Calculated properties

When SrYCuSe2S (Cmcm) is calculated with r²SCAN, the mean Bader effective charge Q_B of Sr is 1.54 e, the mean Bader effective charge Q_B of Y is 1.96 e, the mean Bader effective charge Q_B of Cu is 0.34 e, the mean Bader effective charge Q_B of Se is -1.26 e and the mean Bader effective charge Q_B of S is -1.31 e.
When Ba2Zn5Sn (No. 63) is calculated with r²SCAN, the mean Bader effective charge Q_B of Ba is 1.18 e, the mean Bader effective charge Q_B of Zn is -0.28 e and the mean Bader effective charge Q_B of Sn is -0.99 e.
When Ag2ZnAl3 (No. 194) is calculated with r²SCAN, the mean Bader effective charge Q_B of Ag is -0.77 e, the mean Bader effective charge Q_B of Zn is -0.71 e and the mean Bader effective charge Q_B of Al is 0.75 e.
When K2SnP2O7 (No. 14) is calculated with r²SCAN, the mean Bader effective charge Q_B of K is 0.88 e, the mean Bader effective charge Q_B of Sn is 1.47 e, the mean Bader effective charge Q_B of P is 3.85 e and the mean Bader effective charge Q_B of O is -1.56 e.